Relaxed structures from a DFT study of Al on Si's site near the interface of SiO2 on the polar faces of Al0.25Ga0.75N

They can include metastable forms and reference structures, such as a clean host or a free molecule. Learned potentials proposed many of the starting structures, and made any amorphous part.

A periodic cell (Al41Ga118H12N150O146Si65, charge -1), relaxed in HSE06:
532
Lattice="11.0371 11.4701 0 -11.9201 11.4701 0 0.8757 -0.6175 24.9292" pbc="T T T"
N -2.987 7.172 0.496
N -9.18 8.84 0.45
N 2.3 8.833 0.46
N -6.856 11.059 0.604
N 4.622 11.063 0.604
N -3.446 18.653 0.567
N -2.081 4.158 0.702
N 3.293 5.714 0.741
N 0.16 6.442 0.724
N -6.061 7.929 0.699
N 5.417 7.933 0.716
N -2.531 15.619 0.708
N 2.839 17.188 0.731
N -0.306 17.916 0.706
N -5.685 16.359 0.768
N 5.788 16.364 0.757
N 1.035 3.395 0.868
N -0.722 9.557 0.86
N -3.696 10.311 0.864
N 7.771 10.324 0.881
N -10.038 11.885 0.879
N 1.44 11.88 0.881
N -4.7 13.366 0.889
N 6.778 13.376 0.886
N 0.586 14.86 0.861
N -1.162 21.026 0.866
N -1.106 1.149 0.959
N -1.548 12.593 0.951
N -7.789 14.16 0.97
N 3.686 14.164 0.965
Ga -1.187 7.708 1.242
Ga -7.395 9.294 1.22
Ga 4.095 9.298 1.224
Ga -3.458 5.406 1.258
Ga 1.922 7.03 1.279
Ga -4.265 8.504 1.314
Ga 7.212 8.514 1.335
Al -10.426 10.061 1.284
Al 1.055 10.06 1.289
Ga -8.176 12.314 1.323
Ga 3.304 12.316 1.323
Ga -0.776 16.169 1.335
Ga -3.898 16.874 1.274
Ga 1.455 18.503 1.253
Ga -1.642 19.179 1.254
Ga -2.472 2.395 1.423
Ga 2.789 3.971 1.44
Ga -0.327 4.696 1.352
Al 5.02 6.173 1.391
Al -1.992 10.847 1.449
Al 9.486 10.857 1.427
Ga -5.129 11.548 1.361
Ga 6.348 11.555 1.366
Ga -2.911 13.856 1.417
Ga 2.337 15.445 1.43
Al 4.563 17.642 1.381
Al 0.595 1.656 1.471
Al 0.149 13.122 1.467
Ga -6.013 14.637 1.512
Ga 5.46 14.641 1.509
N -3.448 5.451 3.248
N -1.207 7.719 3.221
N -7.374 9.226 3.226
N 4.104 9.229 3.232
N 1.102 9.982 3.209
N -1.649 19.192 3.235
N 0.662 21.455 3.207
N 0.63 1.646 3.334
N -0.311 4.691 3.297
N 5.005 6.22 3.293
N 1.971 7.014 3.267
N -4.322 8.481 3.264
N 7.154 8.488 3.285
N -2.035 10.791 3.321
N 9.445 10.797 3.312
N -5.147 11.556 3.312
N 6.329 11.563 3.317
N -8.192 12.324 3.296
N 3.284 12.326 3.296
N 0.185 13.114 3.331
N -0.754 16.161 3.289
N -3.888 16.917 3.265
N 4.559 17.69 3.283
N 1.523 18.484 3.254
N 2.808 3.999 3.374
N -2.947 13.872 3.363
N 8.528 13.879 3.365
N -6.012 14.674 3.426
N 5.464 14.678 3.421
N 2.362 15.469 3.366
Ga -2.09 4.213 3.93
Al 3.262 5.751 3.916
Ga 0.164 6.482 3.879
Ga -2.968 7.222 3.897
Al -6.059 7.988 3.866
Al 5.421 7.991 3.876
Al 2.384 8.76 3.888
Ga -0.696 9.499 3.865
Ga -3.82 10.271 3.918
Ga 7.661 10.278 3.918
Ga -6.906 11.017 3.921
Ga 4.572 11.021 3.924
Ga -9.969 11.796 3.879
Ga 1.508 11.798 3.879
Ga -1.596 12.592 3.931
Ga 9.882 12.593 3.926
Ga 3.676 14.128 3.949
Ga 0.584 14.91 3.946
Ga -2.529 15.68 3.929
Al -5.602 16.445 3.93
Al 5.873 16.449 3.922
Al 2.813 17.223 3.905
Ga -0.281 17.952 3.876
Ga -3.411 18.693 3.903
Al 1.939 20.227 3.88
Ga -1.139 20.973 3.861
Ga 1.03 3.438 3.952
Ga -4.711 13.342 3.973
Ga 6.764 13.346 3.974
Ga -7.798 14.124 3.952
N 3.233 5.757 5.818
N -6.063 8.027 5.778
N 5.413 8.027 5.788
N 2.404 8.741 5.816
N -0.702 9.512 5.813
N -9.98 11.81 5.825
N 1.497 11.811 5.826
N -5.596 16.444 5.825
N 5.883 16.446 5.818
N 2.79 17.228 5.811
N 1.962 20.209 5.811
N -1.144 20.985 5.812
N 0.995 3.445 5.882
N -2.038 4.218 5.876
N 0.186 6.454 5.854
N -2.956 7.248 5.85
N -3.855 10.308 5.876
N 7.624 10.312 5.878
N -6.88 11.008 5.887
N 4.597 11.009 5.89
N -1.6 12.582 5.867
N 9.878 12.584 5.864
N -4.728 13.309 5.909
N 6.748 13.312 5.909
N -7.806 14.12 5.891
N 3.671 14.121 5.889
N 0.552 14.915 5.879
N -2.478 15.684 5.878
N -0.256 17.922 5.854
N -3.398 18.717 5.857
Al 1.928 6.984 6.422
Al -7.336 9.254 6.446
Ga -2.046 10.781 6.445
Ga 9.432 10.782 6.445
Al 1.485 18.453 6.418
Ga 0.617 1.622 6.467
Ga 2.781 3.96 6.454
Al -0.295 4.698 6.452
Ga -3.4 5.466 6.515
Ga 5.011 6.249 6.503
Ga -1.175 7.745 6.458
Ga -4.305 8.508 6.494
Ga 7.175 8.51 6.495
Al 4.142 9.256 6.452
Ga 1.056 10.033 6.454
Al -5.154 11.557 6.482
Al 6.324 11.558 6.483
Ga -8.221 12.311 6.477
Ga 3.257 12.312 6.477
Ga 0.176 13.094 6.47
Ga -2.937 13.868 6.456
Ga 8.541 13.868 6.452
Ga -6.023 14.657 6.488
Ga 5.454 14.66 6.486
Ga 2.337 15.432 6.452
Al -0.737 16.168 6.452
Ga -3.84 16.935 6.517
Ga 4.568 17.72 6.496
Ga -1.616 19.216 6.456
Ga 0.614 21.502 6.45
N -0.293 4.668 8.335
N 1.932 6.963 8.325
N -0.736 16.138 8.336
N 1.49 18.432 8.322
N 0.652 1.577 8.411
N 2.812 3.92 8.389
N -1.201 7.773 8.404
N -7.297 9.231 8.36
N 4.179 9.232 8.366
N -10.41 10.094 8.416
N 1.068 10.095 8.42
N -2.038 10.767 8.381
N 9.441 10.767 8.381
N -5.157 11.578 8.378
N 6.32 11.578 8.378
N -8.245 12.355 8.431
N 3.233 12.356 8.432
N 0.211 13.049 8.414
N -2.94 13.855 8.375
N 8.538 13.855 8.371
N -6.052 14.698 8.442
N 5.425 14.701 8.441
N 2.369 15.391 8.387
N -1.642 19.243 8.404
N -3.442 5.445 8.467
N 5.062 6.247 8.497
N -4.343 8.482 8.459
N 7.134 8.482 8.461
N -3.883 16.914 8.47
N 4.621 17.718 8.491
Ga 0.119 6.464 8.931
Ga 2.384 8.762 8.912
Al -7.801 14.147 8.935
Al 3.676 14.149 8.934
Ga -0.324 17.934 8.932
Ga 1.942 20.232 8.905
Ga 1.035 3.389 9.027
Ga -2.061 4.165 9.009
Ga 3.279 5.684 9.026
Ga -3.818 10.283 8.996
Ga 7.66 10.283 8.996
Ga -6.915 11.041 9.019
Ga 4.563 11.042 9.021
Al -9.961 11.839 9.039
Al 1.517 11.841 9.042
Ga -1.608 12.572 8.967
Ga 9.87 12.57 8.964
Ga -4.71 13.38 9.018
Ga 6.769 13.38 9.014
Ga 0.591 14.863 9.033
Ga -2.502 15.636 9.016
Ga 2.837 17.156 9.024
Ga -2.964 7.241 9.099
Al -6.054 8.008 9.145
Al 5.425 8.008 9.148
Ga -0.7 9.539 9.071
Al -5.597 16.422 9.134
Al 5.88 16.424 9.132
Ga -3.405 18.711 9.1
Ga -1.141 21.007 9.071
N 2.361 8.688 10.848
N -7.831 14.195 10.771
N 3.647 14.197 10.769
N 1.922 20.158 10.839
N -2.041 4.103 10.918
N 0.157 6.489 10.852
N -3.779 10.292 10.912
N 7.698 10.291 10.912
N -1.617 12.586 10.868
N 9.861 12.584 10.865
N -2.483 15.575 10.927
N -0.284 17.96 10.855
N 0.994 3.307 10.971
N 3.204 5.722 11.008
N -2.941 7.243 11.038
N -6.942 11.022 11.006
N 4.534 11.021 11.008
N -9.924 11.856 10.989
N 1.555 11.859 10.992
N -4.662 13.385 10.966
N 6.817 13.384 10.962
N 0.551 14.782 10.978
N 2.765 17.196 11.006
N -3.383 18.713 11.039
N -6.131 8.078 11.136
N 5.344 8.078 11.139
N -0.648 9.581 11.069
N -5.602 16.401 11.095
N 5.875 16.403 11.095
N -1.089 21.049 11.07
Al 1.877 6.953 11.165
Al 1.436 18.425 11.161
Al 0.551 1.537 11.541
Ga -0.277 4.671 11.507
Ga -2.042 10.834 11.538
Ga 9.436 10.83 11.536
Ga -5.122 11.583 11.511
Ga 6.356 11.582 11.512
Ga -8.113 12.468 11.486
Ga 3.366 12.47 11.488
Al 0.109 13.01 11.546
Al -2.894 13.838 11.544
Al 8.585 13.836 11.538
Ga -0.721 16.147 11.524
Ga 2.75 3.89 11.641
Al -7.533 9.333 11.648
Ga -10.298 10.048 11.554
Ga 1.178 10.052 11.559
Ga -6.097 14.551 11.571
Ga 5.383 14.55 11.563
Ga 2.309 15.364 11.64
Ga -3.312 5.406 11.653
Ga -1.144 7.739 11.728
Ga -4.257 8.543 11.675
Ga 7.221 8.542 11.676
Al 3.945 9.334 11.652
Ga -3.755 16.878 11.661
Ga -1.587 19.207 11.735
Ga 4.974 6.215 11.793
Ga 4.531 17.689 11.797
O 4.644 13.448 13.012
O -6.843 13.457 13.023
O -8.769 9.714 13.093
O 2.697 9.726 13.107
O 0.237 0.94 13.153
H 2.801 3.779 13.164
O -0.078 5.147 13.239
H -0.932 7.852 13.247
O -0.202 12.414 13.158
O -2.599 13.597 13.232
O 8.879 13.6 13.227
H 2.366 15.26 13.162
O -4.972 11.401 13.278
O 6.503 11.4 13.28
O -0.533 16.645 13.252
H -1.388 19.324 13.255
O -2.763 5.253 13.362
O -3.942 8.921 13.44
O 7.526 8.919 13.441
O -3.212 16.74 13.372
O 4.971 6.037 13.616
O 4.527 17.538 13.625
O -2.388 11.041 13.717
O 9.086 11.038 13.705
Si 9.861 12.546 13.934
Si -1.613 12.553 13.945
Si -3.972 10.412 14.028
Si 7.502 10.408 14.029
Si -1.376 5.233 14.173
Si -1.831 16.719 14.195
O 3.275 7.684 14.633
Si -6.703 13.742 14.634
Si 4.773 13.732 14.624
Si -8.469 9.281 14.682
Si 3.016 9.265 14.684
O 2.828 19.168 14.681
O -5.527 14.877 14.761
O 5.951 14.871 14.755
O -7.078 10.043 14.914
O 4.399 10.033 14.926
Si 4.142 6.344 14.962
Si 3.697 17.825 14.977
O -8.175 14.18 15.141
O 3.293 14.172 15.101
O -1.291 3.994 15.198
O 3.002 5.214 15.24
O -1.366 6.543 15.159
O -1.735 15.453 15.186
O 2.567 16.682 15.24
O -1.826 18.005 15.206
O -0.842 1.449 15.465
O -4.549 10.476 15.547
O 6.928 10.477 15.548
O -6.299 12.482 15.544
O 5.17 12.478 15.545
O -1.269 12.924 15.475
O 1.169 3.211 15.654
O 0.735 14.697 15.705
Si 2.696 3.732 15.815
O 1.893 9.535 15.816
O -9.615 9.6 15.767
Si -6.095 10.916 15.85
Si 2.272 15.199 15.819
O -3.701 5.571 15.87
Si 5.384 10.912 15.856
O -4.159 17.036 15.891
Si -0.393 2.936 15.987
Si -0.837 14.42 16.004
Si 6.708 15.526 16.043
Si -4.791 15.529 16.066
O -6.421 6.549 16.338
Si -2.512 6.648 16.274
O 5.049 6.562 16.32
Si -2.969 18.108 16.335
O -2.827 8.241 16.513
O 8.649 8.235 16.563
O -0.547 9.627 16.644
O -3.777 14.455 16.718
O 7.729 14.465 16.7
O -1.003 21.105 16.668
O -6.004 15.717 17.126
O 5.529 15.718 17.133
Si 0.541 20.876 17.141
Si 0.978 9.377 17.162
Si -1.995 9.367 17.346
O -6.571 10.578 17.345
O 2.947 3.763 17.388
Si 9.483 9.361 17.401
O 4.906 10.574 17.352
O 2.628 15.201 17.371
O -0.835 3.041 17.552
O -2.854 10.715 17.617
O 8.603 10.712 17.636
O -1.295 14.532 17.559
Si 5.594 5.745 17.654
O -1.986 6.157 17.724
Si 5.178 17.205 17.66
O -2.471 17.598 17.778
O 0.733 19.425 17.849
O 1.089 7.924 17.918
Si -2.391 2.943 18.047
Si -2.851 14.431 18.063
O 1.436 10.525 18.23
O -10.03 10.569 18.191
O -4.525 6.267 18.467
O 6.906 6.252 18.478
Si 3.122 4.593 18.74
O 4.371 5.62 18.696
Si 2.724 16.053 18.723
O 4.013 17.039 18.746
O -1.594 8.888 18.844
O -2.994 13.035 18.843
O 8.44 13.044 18.84
O 1.446 17.012 18.849
Si -3.024 5.756 18.902
Si -6.526 11.038 18.895
Si 4.946 11.009 18.909
Si -3.425 11.499 18.939
O -2.041 20.381 18.899
O -2.879 4.145 19.035
O 1.817 5.523 18.975
Si 8.045 11.491 18.963
Si -3.506 17.226 18.987
O -4.996 11.414 19.149
O 4.047 12.349 19.114
O -7.39 12.4 19.086
O -3.384 15.592 19.052
O 6.466 11.402 19.178
Si 1.02 18.54 19.222
Si 1.393 7.051 19.278
Si -10.239 11.08 19.73
O 3.388 3.425 19.809
O 4.456 9.725 19.793
O -7.003 9.786 19.812
Si 1.249 11.072 19.759
O 2.927 14.88 19.806
O 2.329 19.241 19.898
O 2.152 1.139 19.983
O 2.631 7.785 20.007
O 1.666 12.615 19.977
O 11.178 10.928 20.117
Si -8.308 13.32 20.07
Si 3.143 13.308 20.076
Si -1.523 9.821 20.175
Si 9.969 9.849 20.241
O -0.282 10.841 20.178
O -0.193 18.418 20.227
O -2.549 6.464 20.268
O 0.113 6.894 20.283
O -2.812 10.769 20.251
O 8.669 10.811 20.279
O -3.077 17.887 20.349
Si -8.191 9.079 20.672
Si 3.281 9.084 20.713
O -9.376 10.174 20.75
O 2.141 10.224 20.8
Si -1.289 7.112 21.052
Al -1.67 18.595 21.101
O -1.45 8.702 21.317
O -1.839 20.3 21.425
O -7.541 13.366 21.488
O 3.906 13.352 21.495
O -6.121 11.223 22.119
O 5.35 11.216 22.114
O -7.848 8.649 22.213
O 3.64 8.639 22.239
O -1.39 6.455 22.562
Si -6.663 12.641 22.607
Si 4.806 12.633 22.602
O -1.716 17.901 22.764
O -5.334 8.637 23.182
O 6.133 8.629 23.192
O 5.35 4.182 23.253
O -0.006 4.291 23.309
O 1.561 7.313 23.27
O -0.391 15.637 23.326
O 4.887 15.664 23.252
O 1.115 18.795 23.27
O -1.272 1.923 23.401
O -2.704 4.107 23.41
O 2.763 4.71 23.366
O -4.085 6.252 23.408
O -1.746 13.345 23.43
O -5.478 13.414 23.397
O 5.994 13.422 23.376
O -3.138 15.529 23.4
O 2.284 16.218 23.365
O 1.546 0.884 23.535
Ga -5.451 10.375 23.544
Ga 6.038 10.368 23.536
O 1.106 12.332 23.523
O -4.498 17.706 23.459
Si 2.261 19.856 23.533
O 4.7 6.605 23.569
O -2.75 8.321 23.585
O 8.694 8.317 23.636
Si 2.713 8.374 23.56
O -3.705 10.896 23.598
O 7.778 10.904 23.598
O 4.237 18.086 23.557
Ga 1.2 5.571 23.699
Si -2.527 6.735 23.684
O -9.442 9.878 23.676
O 2.034 9.862 23.687
O -1.131 10.324 23.658
O 10.352 10.343 23.743
O 3.685 12.138 23.745
O -7.796 12.151 23.739
Ga -4.896 15.196 23.735
Ga 6.561 15.199 23.733
Ga 0.675 17.061 23.65
Si -2.929 18.208 23.734
Si -1.273 3.466 23.815
Si -1.714 14.899 23.814
Ga -0.198 0.597 23.904
Si 4.215 5.078 23.867
Si -5.331 7.235 23.852
Si 6.177 7.227 23.865
Ga -0.635 12.043 23.898
Si 3.739 16.559 23.855
Si -2.608 9.842 24.025
Si 8.867 9.841 24.034
Si -9.195 11.424 24.049
Si 2.285 11.414 24.052
H 1.938 2.755 24.774
H 0.095 9.042 24.771
H -3.858 12.726 24.794
H 7.62 12.726 24.791
H 1.48 14.234 24.766
H -0.343 20.494 24.774
H -6.816 13.581 24.887
H 4.654 13.583 24.882
